hybrid DFT (HSE06) run on diamond cubic Si [Fd3̄m], substitutional Cu impurity, charge 0, spin 1/2, about Cs symmetry, nucleus: Si with 1 Cu at 2.28 Å and 3 Si at 2.32 to 2.37 Å, 3.8 Å from the atom with the most spin (remark: not the lowest state that a search found; not HSE06's ground state; may be spin-contaminated; sensitive to the k-mesh; rough, as it's sensitive to the k-mesh; the isotropic part lacks core polarization) finished: ²⁹Si isotropic hyperfine coupling constant = -65.6 MHz, ²⁹Si anisotropic HFCC A_aniso (A∥ = A_iso + 2A_aniso) = -14.1 MHz